DFT results

Task: estimate the r2SCAN+rVV10//rev-vdW-DF2 result for the reaction CH3CCH* + O* → CH3CC* + OH* on the Mo(321) surface (remark: the same calculation in rev-vdW-DF2 missed its lab check).
Answer: E_act vs. separately adsorbed reactants 1.57 eV

Q: What does optB88-vdW//rev-vdW-DF2 give for the Ru(0001) surface reaction step RuCl2(CO)3(s) + AlH3(s) → RuCl(CO)3(s) + AlH3Cl(s), with (s) denoting an adsorbed surface species (remark: the same calculation in rev-vdW-DF2 missed its lab check; the saddle has no imaginary mode on a rigid slab; the saddle is mainly another motion than the bond's breaking)?
A: The E_act vs. separately adsorbed reactants is 0.42 eV.